Calculated properties

Selenium incorporated on the sulfur sublattice (Se_{S}) (4-fold site) in Bi1 O1 S2 Sb1 (Cmme) (1 in 12) was studied in DFT-LDA (remark: doubtful: it includes the strain energy of another functional's geometry), where its substitutional energy equals 0.3 eV. Lutetium incorporated on the tantalum sublattice (Lu_{Ta}) in WC-type tantalum nitride (1 in 18) was studied in r2SCAN meta-GGA, where its cell parameter a equals 2.950 Å, its cell length c equals 2.887 Å, its ⟨d⟩ from the doped site to its 6 NNs equals 2.300 Å and its volume change per atom equals 1.014 %. Within r2SCAN+rVV10, gallium incorporated on the selenium sublattice (Ga_{Se}) in silver selenite (P21/c) (1 in 8) is found to have a total spin moment per cell of 1 μ_B and a maximum spin magnetic moment on a single atom of 0.325 μ_B. Within r2SCAN meta-GGA, a neutral Al-on-Pt antisite in Pt2CuAl6 (Immm) (36-atom cell, from the pure elements) (remark: doubtful) is found to have a formation energy of 2.9 eV.